Computed values

Task: estimate the HSE06 hybrid DFT result for Ni4Co2La3 in C2/m.
Answer: average DOS within approximately ±0.2 eV of the Fermi level 0.337 states/eV per atom

Task: estimate the optPBE-vdW result for a (11-20) film of NiSnBi (about 8 Å thick (on the ordered crystal's own axes)) (remark: doubtful).
Answer: average DOS within approximately ±0.2 eV of the Fermi level 0.473 states/eV per atom

Task: estimate the r2SCAN meta-GGA result for Fe4CoGa2 in R-3m.
Answer: average DOS within approximately ±0.2 eV of the Fermi level 0.606 states/eV per atom, spin polarization ratio near the Fermi energy -42.21 % and maximum local spin moment 2.716 μ_B

Q: What does DFT (PBEsol) give for LaSrSi4 in I-4m2?
A: The average DOS within approximately ±0.2 eV of the Fermi level is 0.372 states/eV per atom.